DFT results

gas-phase ligand exchange between WF₆ and AlH(CH₃)₂ to form WHF₅ and Al(CH₃)₂F | CCSD(T)//ωB97X-D3(BJ) (remark: not checked against measurements) | ΔH_rxn at 298 K -31.5 kJ/mol
gas-phase reaction SeEt2 + H2O → SeEt(OH) + C2H6 | ωB97M-V//PBE0-D3(BJ) (remark: not checked against measurements) | enthalpy of reaction at 298 K 56.3 kJ/mol | Δ_rG (298 K, 1 bar) 53 kJ/mol | Δ_rG (500 K, 1 bar) 50 kJ/mol | Δ_rG (700 K, 1 bar) 48 kJ/mol
the gas-phase addition WOF4 + HI → W(OH)F4I | ωB97M-V//ωB97X-D3(BJ) (remark: not checked against measurements) | ΔH_rxn at 298 K 22.6 kJ/mol | reaction free energy ΔG at 100 °C and 1 bar 70.2 kJ/mol | reaction free energy ΔG at 200 °C and 1 bar 83.1 kJ/mol | reaction free energy ΔG at 300 °C and 1 bar 95.9 kJ/mol | reaction free energy ΔG at 400 °C and 1 bar 108.6 kJ/mol
gas-phase ligand exchange between MoO₂Br₂ and BH₃ to form MoH(O)₂Br and BH₂Br | CCSD(T)//ωB97X-D3(BJ) (remark: not checked against measurements) | ΔH_rxn at 298 K 47.3 kJ/mol
the gas-phase reaction SrEt2 → SrHEt + C2H4 | ωB97M-V//PBE0-D3(BJ) (remark: not checked against measurements) | enthalpy of reaction at 298 K 86.1 kJ/mol | Δ_rG (298 K, 1 bar) 42 kJ/mol | Δ_rG (500 K, 1 bar) 10 kJ/mol | Δ_rG (700 K, 1 bar) -22 kJ/mol
gas-phase reaction AlH(CH3)F → AlF + CH4 | ωB97M(2)//PBE0-D3(BJ) (remark: not checked against measurements) | enthalpy of reaction at 298 K 43.7 kJ/mol
gas-phase reaction HfH4 + H2O → HfH3(OH) + H2 | ωB97M(2)//PBE0-D3(BJ) (remark: not checked against measurements) | enthalpy of reaction at 298 K -212.8 kJ/mol
gas-phase reaction B(OEt)3 + H2S → B(OEt)2(SH) + EtOH | r2SCAN-D4//PBE0-D3(BJ) (remark: not checked against measurements) | enthalpy of reaction at 298 K 67.5 kJ/mol
silylation channel of the gas-phase CoCl₂ + SiH₄ reaction leading to Co(SiH₃)Cl + HCl | PBE0-D3(BJ)//ωB97X-D3(BJ) (remark: not checked against measurements) | ΔH_rxn at 298 K 130.5 kJ/mol
gas-phase reaction LuEt3 → LuHEt2 + C2H4 | ωB97M-V//PBE0-D3(BJ) (remark: not checked against measurements) | enthalpy of reaction at 298 K 112.4 kJ/mol | Δ_rG (298 K, 1 bar) 65 kJ/mol | Δ_rG (500 K, 1 bar) 30 kJ/mol | Δ_rG (700 K, 1 bar) -3 kJ/mol
gas-phase abstraction reaction of H atoms with TaI₅ to give TaI₄ and HI | ωB97M-V//ωB97X-D3(BJ) (remark: this method missed its lab check on transition metals' reaction enthalpies; strong spin-orbit coupling is left out) | ΔH_rxn at 298 K -139.6 kJ/mol | reaction free energy ΔG at 100 °C and 1 bar -162.0 kJ/mol | reaction free energy ΔG at 200 °C and 1 bar -167.9 kJ/mol | reaction free energy ΔG at 300 °C and 1 bar -173.5 kJ/mol | reaction free energy ΔG at 400 °C and 1 bar -178.9 kJ/mol
gas-phase reaction Hf(NEt2)4 → HfH(NEt2)3 + EtN=CHMe | r2SCAN-D4//PBE0-D3(BJ) (remark: not checked against measurements) | enthalpy of reaction at 298 K 160.8 kJ/mol
the gas-phase ligand exchange TiBr4 + AlCl3 → TiBr3Cl + AlBrCl2 | PBE0-D3(BJ)//ωB97X-D3(BJ) (remark: not checked against measurements) | ΔH_rxn at 298 K 1.3 kJ/mol
gas-phase reaction SiH3N(CH3)2 → SiH3NCH3 + CH3 | r2SCAN-D4//PBE0-D3(BJ) (remark: not checked against measurements) | enthalpy of reaction at 298 K 316.8 kJ/mol
gas-phase reaction ZnMe(NHiPr) → ZnHMe + HN=CMe2 | ωB97M(2)//PBE0-D3(BJ) (remark: not checked against measurements) | enthalpy of reaction at 298 K 99.4 kJ/mol
the gas-phase reaction Zr(N(CH3)2)4 + cyclo[NHSiH2NHSiH2] → Zr(cyclo[NSiH2NHSiH2])(N(CH3)2)3 + HN(CH3)2, second reactant: a molecular model of a silazane ring of two Si; surface modeled: silicon nitride | PBE0-D3(BJ)//ωB97X-D3(BJ) (remark: not checked against measurements; a structure keeps a stray imaginary mode) | ΔH_rxn at 298 K -32.6 kJ/mol
gas-phase reaction Al(Me-amd)(C2H5)2 → Al(Me-amd)(C2H5)(CH2) + CH3, Me-amd: N,N'-dimethylacetamidinate | optB88-vdW//PBE0-D3(BJ) (remark: not checked against measurements) | enthalpy of reaction at 298 K 338.2 kJ/mol
gas-phase reaction CH2CHNH2 → C2H2 + NH3 | ωB97M-V//PBE0-D3(BJ) (remark: not checked against measurements) | enthalpy of reaction at 298 K 139.4 kJ/mol
gas-phase reaction Al(N(CH3)2)Cl2 → AlHCl2 + CH3NCH2 | r2SCAN+rVV10//PBE0-D3(BJ) (remark: not checked against measurements) | enthalpy of reaction at 298 K 191.5 kJ/mol
silylation channel of the gas-phase Nb(CH₃O)₅ + Si₂H₆ reaction leading to Nb(CH₃O)₄(SiH₃) + SiH₃OCH₃ | PW6B95-D3(BJ)//ωB97X-D3(BJ) (remark: not checked against measurements) | ΔH_rxn at 298 K 22.8 kJ/mol
protonolysis reaction Rh(CH₂CHCH₂)(CO)₂(g) + N₂H₄(g) → Rh(NH₂NH)(CO)₂(g) + CH₃CHCH₂(g) | CCSD(T)//ωB97X-D3(BJ) (remark: the same calculation in ωB97M-V missed its lab check on transition metals' reaction enthalpies) | ΔH_rxn at 298 K 19.9 kJ/mol
gas-phase oxidative addition Ru(C2H5)Cp(CO) + SiH2Cl2 → Ru(SiH2Cl)(C2H5)CpCl(CO) | ωB97M-V//ωB97X-D3(BJ) (remark: this method missed its lab check on transition metals' reaction enthalpies; the bond is only partly broken in the product) | ΔH_rxn at 298 K -37.3 kJ/mol | reaction free energy ΔG at 100 °C and 1 bar 32.0 kJ/mol | reaction free energy ΔG at 200 °C and 1 bar 50.7 kJ/mol | reaction free energy ΔG at 300 °C and 1 bar 69.2 kJ/mol | reaction free energy ΔG at 400 °C and 1 bar 87.6 kJ/mol
gas-phase reaction MgMe2 + H2O → MgMe(OH) + CH4 | PBE0-D3(BJ) (remark: not checked against measurements) | enthalpy of reaction at 298 K -130.9 kJ/mol | reaction entropy ΔS_r (298 K, 1 bar) -4 J/(mol K)
gas-phase reaction Sc(Me-amd)3 → ScH(Me-amd)2 + CH3NC(CH3)NCH2, Me-amd: N,N'-dimethylacetamidinate | ωB97M(2)//PBE0-D3(BJ) (remark: not checked against measurements) | enthalpy of reaction at 298 K 322.3 kJ/mol
the gas-phase reaction Al(EtCp)(CH3)2 → Al(cyclo[C(CH2)CHCHCHCH])(CH3)2 + CH3 | PBE0-D3(BJ) (remark: not checked against measurements) | enthalpy of reaction at 298 K 304.2 kJ/mol | reaction entropy ΔS at T = 298 K and p = 1 bar 162 J/(mol K)
gas-phase reaction HfCl3(NMe2) → HfHCl3 + MeN=CH2 | r2SCAN-D4//PBE0-D3(BJ) (remark: not checked against measurements) | enthalpy of reaction at 298 K 236.7 kJ/mol
the gas-phase reaction SiH(NMe2)3 + HF → SiF(NMe2)3 + H2 | r2SCAN-D4//PBE0-D3(BJ) | enthalpy of reaction at 298 K -161.3 kJ/mol
gas-phase reaction Al(NEtMe)3 → AlH(NEtMe)2 + MeN=CHMe | ωB97M(2)//PBE0-D3(BJ) (remark: not checked against measurements) | enthalpy of reaction at 298 K 142.2 kJ/mol
gas-phase reaction Ba(dmap)2 + H2O → Ba(OH)(dmap) + Hdmap, dmap: 1-dimethylamino-2-propoxo | CCSD(T)//PBE0-D3(BJ) (remark: not checked against measurements) | enthalpy of reaction at 298 K 44.7 kJ/mol
gas-phase reaction AlH3(NEtMe2) + NH3 → AlH2(NH2)(NEtMe2) + H2 | ωB97M-V//PBE0-D3(BJ) (remark: not checked against measurements) | enthalpy of reaction at 298 K -64.8 kJ/mol | Δ_rG (298 K, 1 bar) -54 kJ/mol | Δ_rG (500 K, 1 bar) -47 kJ/mol | Δ_rG (700 K, 1 bar) -42 kJ/mol
gas-phase reaction H2O2 → H2 + O2 | rev-vdW-DF2//PBE0-D3(BJ) (remark: not checked against measurements) | enthalpy of reaction at 298 K 107.8 kJ/mol
gas-phase ligand exchange between Rh(CH₂CHCH₂)₃ and AlH(CH₃)₂ to form RhH(CH₂CHCH₂)₂ and Al(CH₂CHCH₂)(CH₃)₂ | PBE0-D3(BJ)//ωB97X-D3(BJ) (remark: not checked against measurements) | ΔH_rxn at 298 K 1.6 kJ/mol